Simulation summary

We ran r²SCAN ΔSCF on r²SCAN+rVV10 geometries on a C atom (in C4H10Ga; bonded to 3 H and C; one of 2 alike) of the adsorbed product of the step GaEt3 → GaEt2* + Et* on bare TiN(100) (coverage 0.86 per nm²) (remark: not checked against measurements; the product may have lower forms) and found that its initial-state part of the C 1s shift (relative to C bonded to 3 H and C in gaseous GaEt3, after adding the adsorbate-free surface's work function) is -0.49 eV.
We ran r²SCAN ΔSCF on r²SCAN+rVV10 geometries on a C atom (in a molecule with no bond to the surface; bonded to H, C and 2 Co) of intact adsorbed dicobalt hexacarbonyl tert-butylacetylene on β-Si3N4(0001) with 6.0 NH2 and 6.0 NH per nm² (coverage 0.67 per nm²) (remark: not checked against measurements) and found that its initial-state part of the C 1s shift (relative to C bonded to H, C and 2 Co in gaseous CCTBA) is -0.34 eV.
We ran r²SCAN ΔSCF on r²SCAN+rVV10 geometries on a C atom (in a molecule with no bond to the surface; bonded to N and 2 C; C-N 1.36 Å, C-C 1.40 to 1.41 Å) of intact adsorbed benzotriazole on H/Ru(0001) (1 ML, fcc hollow) (coverage = 0.99/nm2) (remark: not checked against measurements) and found that its initial-state part of the C 1s shift (relative to C bonded to N and 2 C in gaseous benzotriazole, 1.36, 1.39 and 1.41 Å from its heavy neighbours, after adding the adsorbate-free surface's work function) is 0.38 eV.
When a C atom (bonded to 3 H and C; C-C 1.52 Å) of intact adsorbed Hf(OEt)4 on bare Mo(110) (coverage 0.65 per nm²) is calculated with r²SCAN ΔSCF on r²SCAN+rVV10 geometries (remark: not checked against measurements), the initial-state part of the C 1s shift (relative to C bonded to 3 H and C in gaseous Hf(OEt)4, 1.52 Å from its heavy neighbour, after adding the adsorbate-free surface's work function) is 0.80 eV.